Computed values

* gaseous HiPr-amd, name: N,N'-diisopropylacetamidine: ωB97X-D3(BJ) Hirshfeld charge of the NH group -0.02 e